First-principles data

| Formula | Symmetry | Case | Theory | Remark | Result |
|---|---|---|---|---|---|
| Ti3PtSi4 | Pm, no. 6 | W substitutional on Ti (site 3 of 3), 1/12 substitution | r2SCAN meta-GGA | - | mean density of states in a window of roughly ±0.4 eV centred on EF 0.547 states/eV per atom |
| cobalt distannide | I4/mcm, no. 140 | - | DFT-LDA | - | mean density of states in a window of roughly ±0.4 eV centred on EF 0.556 states/eV per atom |
| 1T-ZrTe2 | P-3m1 | Re substituting for Zr, 1 in 9 | rVV10 | - | mean density of states in a window of roughly ±0.4 eV centred on EF 0.420 states/eV per atom; spin polarization P close to the Fermi level -5.63 %; maximum spin magnetic moment on a single atom 1.119 Bohr magnetons |
| Ca3ScNBi2 | Immm, no. 71 | - | GAM | - | mean density of states in a window of roughly ±0.4 eV centred on EF 0.154 states/eV per atom |
| Ti7MoC4 | R3m | neutral C vacancy (next to 6 Ti), 24-atom cell | r2SCAN meta-GGA | - | mean density of states in a window of roughly ±0.4 eV centred on EF 0.745 states/eV per atom |
| MgInAl | I4mm, no. 107 | neutral antisite In on the Mg sublattice, 27-site supercell | r2SCAN+D3(BJ) | - | mean density of states in a window of roughly ±0.4 eV centred on EF 0.424 states/eV per atom |
| Ti2NbMn3 | P4/mmm, no. 123 | - | MVS | doubtful | mean density of states in a window of roughly ±0.4 eV centred on EF 1.024 states/eV per atom; spin polarization P close to the Fermi level -29.90 %; maximum spin magnetic moment on a single atom 3.002 Bohr magnetons |
| TaMoS2Se2 | Pmc21 | - | N12 | - | mean density of states in a window of roughly ±0.4 eV centred on EF 0.502 states/eV per atom |
| NbPdSi | Pnma | Li substituting for Si, 25% Li | optB88-vdW | - | mean density of states in a window of roughly ±0.4 eV centred on EF 0.577 states/eV per atom |
| cubic BaNbO3 | - | - | HSE03 | doubtful | mean density of states in a window of roughly ±0.4 eV centred on EF 0.261 states/eV per atom |
| MoWRu6Ge8 | R3 | - | HSE06 hybrid DFT | - | mean density of states in a window of roughly ±0.4 eV centred on EF 0.365 states/eV per atom |
| VMo3N4 | P-6m2, no. 187 | neutral H interstitial, 32-site supercell | HSE06 hybrid DFT | - | mean density of states in a window of roughly ±0.4 eV centred on EF 0.281 states/eV per atom |
| A15 Ti3Ir | Pm-3n, no. 223 | - | v2-sregTM | - | mean density of states in a window of roughly ±0.4 eV centred on EF 1.311 states/eV per atom |
| ordered Zr1.25Ti0.75CdAu | Pm, no. 6 | - | BEEF-vdW | - | mean density of states in a window of roughly ±0.4 eV centred on EF 0.764 states/eV per atom |
| Nb3V2CN4 | P3m1, no. 156 | Bi substitutional on Nb (site 1 of 3), 1/12 substitution | N12 | - | mean density of states in a window of roughly ±0.4 eV centred on EF 0.417 states/eV per atom |
| PtAuCu6 | P4/mmm, no. 123 | Fe substitutional on Pt, 1/4 substitution | r2SCAN meta-GGA | doubtful: the run may have ended in a false, metastable or unconverged electronic or spin state | mean density of states in a window of roughly ±0.4 eV centred on EF 0.329 states/eV per atom; spin polarization P close to the Fermi level -23.85 % |
| titanium sesquisulfide | P-31c, no. 163 | - | r2SCAN+D3(BJ) | - | mean density of states in a window of roughly ±0.4 eV centred on EF 0.576 states/eV per atom |
| Sc8P3Te3S | R-3m, no. 166 | neutral S interstitial, 30-site supercell | rev-vdW-DF2 | - | mean density of states in a window of roughly ±0.4 eV centred on EF 0.500 states/eV per atom |
| ordered Zr5Mo0.5W0.5 | P-1, no. 2 | - | SG4 | - | mean density of states in a window of roughly ±0.4 eV centred on EF 1.354 states/eV per atom |
| TaAu5 | Amm2, no. 38 | - | HISS | - | mean density of states in a window of roughly ±0.4 eV centred on EF 0.388 states/eV per atom |
| Co7Ge4 | P-6m2 | Pt substituting for Co (site 1 of 4), 1 in 21 | TM | - | mean density of states in a window of roughly ±0.4 eV centred on EF 0.995 states/eV per atom; spin polarization P close to the Fermi level -33.54 %; total spin magnetic moment of the cell 12.57 Bohr magnetons; maximum spin magnetic moment on a single atom 1.160 Bohr magnetons |
| Ni2Cu3AlIn4 | Cm | - | r2SCAN meta-GGA | - | mean density of states in a window of roughly ±0.4 eV centred on EF 0.315 states/eV per atom; energy of mixing ΔE_mix (reference states: Ni2Cu3Al5 and Ni2Cu3In5, both in space group Cm) 8.112 meV atom⁻¹ |
| SrLa2Ag2Al7 | C2/m, no. 12 | In substitutional on Ag, 1/6 substitution | r2SCAN meta-GGA | - | mean density of states in a window of roughly ±0.4 eV centred on EF 0.362 states/eV per atom |
| CoPtNi4 | Cmmm, no. 65 | - | r2SCAN meta-GGA | - | mean density of states in a window of roughly ±0.4 eV centred on EF 1.005 states/eV per atom; spin polarization P close to the Fermi level -71.58 %; G_Hill 102.0 GPa; Young's modulus (Voigt–Reuss–Hill average) 264.8 GPa; maximum spin magnetic moment on a single atom 2.059 Bohr magnetons; Poisson's ratio (Hill) 0.298 |
| Rh6In3B2Sn2 | P-62m, no. 189 | neutral Sn vacancy, 26-site supercell | optB88-vdW | - | mean density of states in a window of roughly ±0.4 eV centred on EF 0.507 states/eV per atom |
| Pd3In | Pm-3m, no. 221 | Sn substitutional on In, 1/8 substitution | DFT (PBEsol) | - | mean density of states in a window of roughly ±0.4 eV centred on EF 0.736 states/eV per atom |
| ordered TaW0.5Mo0.5S4 | P-6m2, no. 187 | Sb substitutional on S (site 2 of 4), 12.5% Sb doping | HSEsol | - | mean density of states in a window of roughly ±0.4 eV centred on EF 0.342 states/eV per atom |
| Mg2Pd3Si | R-3m, no. 166 | - | vdW-DF3-opt1 | - | mean density of states in a window of roughly ±0.4 eV centred on EF 0.262 states/eV per atom |
| Ti4CuAl5 | P3m1, no. 156 | - | vdW-DF2 | - | mean density of states in a window of roughly ±0.4 eV centred on EF 0.797 states/eV per atom |
| MgZrAuIn | F-43m, no. 216 | - | r2SCAN meta-GGA | doubtful: the average over energy may be far from the value at the Fermi level itself, and can even change the other way | mean density of states in a window of roughly ±0.4 eV centred on EF 0.561 states/eV per atom |
| Rh2Sn | Pnma, no. 62 | - | BEEF-vdW | - | mean density of states in a window of roughly ±0.4 eV centred on EF 0.742 states/eV per atom |
| FeCo2Pd2 | Cm, no. 8 | - | DFT (PBEsol) | - | mean density of states in a window of roughly ±0.4 eV centred on EF 1.126 states/eV per atom; spin polarization P close to the Fermi level -64.07 %; maximum spin magnetic moment on a single atom 2.738 Bohr magnetons |